First-principles data

Calculations on NaAg3Ge2S6 [No. 1] with r2SCAN0 (remark: doubtful: it includes the strain energy of another functional's geometry) yield an energy of mixing from Ag2GeS3 and Na2GeS3 in the Cmc21 structure of 7.094 meV/atom. With AM05, we obtain for Na3AgGe2S6 [P1] (remark: doubtful: it includes the strain energy of another functional's geometry) an energy of mixing from Ag2GeS3 and Na2GeS3 in the Cmc21 structure of 11.59 meV/atom.